Computed values

## Ti5Se4(110)/KH(100) junction
r2SCAN+rVV10 results
shortest distance across: 1.86 Å
interface dipole: 2.03 eV

## HoTe(100)/GeS(100) junction
r2SCAN+rVV10 results
remark: this method failed a lab check: work of separation
work of separation: 1.01 J/m²

## BaZnOS(010) on As2O5(100)
r2SCAN+rVV10 with HSE06 band edges results
valence offset (film less substrate): 2.80 eV
conduction offset (film less substrate): 2.39 eV

## Ca3SnO(100) on OsSb2(101)
r2SCAN+rVV10 with HSE06 band edges results
valence offset (film less substrate): 0.83 eV
conduction offset (film less substrate): 0.19 eV

## Ta(110)/monolayer WSi2N4
r2SCAN+rVV10 with HSE06 band edges results
remark: this method failed a lab check: a barrier's change between two contacts, against spectra
electron barrier: 1.259 eV
hole barrier: 1.435 eV

## La in place of Ni at the interface of NiSi(100) on Si(111), 1.3×10¹⁴ per cm²
r2SCAN results
remark: another sort of site lies lower; the contact is strongly strained; an idealized interface; this method failed its lab check
energy relative to the main interface site (in place of Si, in the interior of Si): 2.36 eV
energy relative to the main interface site (in place of Si, in the second atomic layer of Si): -0.90 eV
energy relative to the main interface site (in place of Ni, in the interface): 0.01 eV
energy relative to the main interface site (in place of Ni, in the first atomic layer of NiSi): 0.08 eV
energy relative to the main interface site (in place of Ni, in the fourth atomic layer of NiSi): 0.00 eV
energy relative to the main interface site (in place of Ni, in the interior of NiSi): 2.59 eV

## junction between (0001)-oriented Ti5Si3 and (111)-oriented Si
HSE06 results
remark: an idealized interface; the same calculation in r2SCAN failed its lab check
electron barrier: 0.67 eV
hole barrier: 0.49 eV

## InGaSb2(112) [zincblende (110)] on CdZnTe2(100) [zincblende (110)], fit 3
r2SCAN+rVV10 with HSE06 band edges results
remark: not checked against measurements
valence offset (film less substrate): 0.77 eV
conduction offset (film less substrate): -0.65 eV

## Zn0.0625Cd0.9375Se0.9375Te0.0625/MgS0.625Se0.0625Te0.3125 heterostructure on a (001) InP substrate
HSE06 + SOC results
electron barrier from the first layer into the second: 1.363 eV
hole barrier from the first layer into the second: 0.442 eV
computed first layer's gap: 1.236 eV
computed second layer's gap: 3.041 eV

## Ba2ZnBi2(110) on tetragonal GeO2(110)
r2SCAN+rVV10 with HSE06 band edges results
valence offset (film less substrate): 3.64 eV
conduction offset (film less substrate): -0.08 eV

## W3V on top of Al2O3
r2SCAN results
remark: a learned potential made the glass
work function of the parted electrode: 4.117 eV
unrelaxed work of separation: 2.559 J/m²

## Fm-3m PbS(100) on Pnma Sb2Se3(100)
r2SCAN+rVV10 results
work of separation: 0.29 J/m²
shortest distance across: 3.23 Å
interface dipole: -0.01 eV